compound, space group, case, functional, result
monoclinic ordered WSe0.5Te1.5, No. 6, -, rev-vdW-DF2, density of electronic states g(E) within roughly 0.4 eV on either side of the Fermi level 0.268 states/eV per atom
Ti5Cr2N7, C2/m, C2/m order with 38% unlike pairs, SevenNet-0 (machine-learned potential), E_form -1.38 eV atom⁻¹
monoclinic ordered Sn0.75Si0.25O2, No. 5, -, GGA-PBEsol, average electron effective mass 0.28 mₑ
hexagonal aluminum monoxycarbide, No. 187, at 9 GPa, SevenNet-0+D3(BJ) (machine-learned potential), minimum optical phonon frequency ω_min at the Γ point (imaginary modes negative) 273.4 cm⁻¹